Computed values

θ-Al2O3, hydrogen at an interstitial site paired with hydrogen at an interstitial site, charge -1, spin 1/2, about C1 symmetry, nucleus: O with 3 Al at 1.76 to 1.83 Å, 2.53 Å from the atom with the most spin by DD-PBE0 on HSE06 geometries (remark: this charge is never the stable one) -> isotropic ¹⁷O hyperfine constant A_iso -31.1 MHz, uniaxial hyperfine constant b of the oxygen-17 nucleus (A∥ = a + 2b) -6.38 MHz, C_Q(¹⁷O) 3.63 MHz, net spin within the atom's Voronoi cell 0.037 electrons
β-Ga2O3 [C2/m], Ti on Ga's site, charge 0, spin 1/2, on the Ga site with 6 O at a mean 2.00 Å, about Cs symmetry, nucleus: O with 2 Ga at 1.82 to 1.93 Å and 1 Ti at 2.01 Å, 2.01 Å from the atom with the most spin, mean of 2 alike by hybrid DFT (HSE06) -> isotropic ¹⁷O hyperfine constant A_iso 5.21 MHz, uniaxial hyperfine constant b of the oxygen-17 nucleus (A∥ = a + 2b) -2.22 MHz, C_Q(¹⁷O) -3.93 MHz, asymmetry parameter η 0.85, net spin within the atom's Voronoi cell 0.019 electrons, s-orbital spin population in the atom's PAW sphere -0.001 electrons
hexagonal La2O3, antimony on the lanthanum site, charge +1, spin 1/2, about C3v symmetry, nucleus: O with 1 Sb at 1.99 Å and 3 La at 2.44 to 2.45 Å, 1.99 Å from the atom with the most spin by r2SCAN on HSE06 geometries (remark: this charge is never the stable one; in a test radical the isotropic part was over 25% off the all-electron value) -> isotropic ¹⁷O hyperfine constant A_iso 4.99 MHz, uniaxial hyperfine constant b of the oxygen-17 nucleus (A∥ = a + 2b) 0.14 MHz
HfSiO4 [I41/amd], B on Si's site next to N on O's site, charge +3, spin 1/2, about C1 symmetry, nucleus: O with 1 Si at 1.63 Å and 2 Hf at 2.10 to 2.39 Å, 2.81 Å from the atom with the most spin by r2SCAN on HSE06 geometries (remark: in a test radical the isotropic part was over 25% off the all-electron value) -> isotropic ¹⁷O hyperfine constant A_iso -6.91 MHz, uniaxial hyperfine constant b of the oxygen-17 nucleus (A∥ = a + 2b) -2.70 MHz
Hf1 O2 [Pca21, orthorhombic], carbon on the oxygen site paired with silicon on the hafnium site, charge +1, spin 1/2, on the O site with 4 Hf at a mean 2.18 Å, about C1 symmetry, nucleus: O with 3 Hf at 2.07 to 2.13 Å, 2.67 Å from the atom with the most spin by PBEsol on HSE06 geometries (remark: the electron may be partly the host's own) -> isotropic ¹⁷O hyperfine constant A_iso -19.2 MHz, uniaxial hyperfine constant b of the oxygen-17 nucleus (A∥ = a + 2b) -5.56 MHz, C_Q(¹⁷O) 1.44 MHz, net spin within the atom's Voronoi cell 0.039 electrons
ordered Hf0.5Zr0.5O2 [Pc, monoclinic], lanthanum on the zirconium site paired with titanium on the hafnium site, polar orthorhombic phase, Hf and Zr in alternate (001) planes, charge 0, spin 1/2, about C1 symmetry, nucleus: O with 2 Zr at 2.04 to 2.17 Å and 1 Hf at 2.13 Å, 2.71 Å from the atom with the most spin by r2SCAN on HSE06 geometries (remark: a lower, rearranged state exists; in a test radical the isotropic part was over 25% off the all-electron value) -> isotropic ¹⁷O hyperfine constant A_iso -3.19 MHz, uniaxial hyperfine constant b of the oxygen-17 nucleus (A∥ = a + 2b) -4.18 MHz
rutile (TiO2), cobalt on the titanium site, charge -2, spin 3/2, about D2h symmetry, nucleus: O with 2 Ti at 1.87 to 1.88 Å and 1 Co at 2.05 Å, 2.05 Å from the atom with the most spin, mean of 2 alike by DD-PBE0 on HSE06 geometries -> isotropic ¹⁷O hyperfine constant A_iso -13.6 MHz, uniaxial hyperfine constant b of the oxygen-17 nucleus (A∥ = a + 2b) -1.31 MHz, C_Q(¹⁷O) -1.82 MHz, net spin within the atom's Voronoi cell 0.030 electrons
monoclinic ZrO2 [P21/c], Si on Zr's site next to Ti on Zr's site, charge -1, spin 1/2, about C1 symmetry, nucleus: O with 1 Ti at 2.06 Å and 3 Zr at 2.18 to 2.31 Å, 2.06 Å from the atom with the most spin by DD-PBE0 on HSE06 geometries -> isotropic ¹⁷O hyperfine constant A_iso 2.73 MHz, uniaxial hyperfine constant b of the oxygen-17 nucleus (A∥ = a + 2b) -1.46 MHz, C_Q(¹⁷O) -0.82 MHz, net spin within the atom's Voronoi cell 0.009 electrons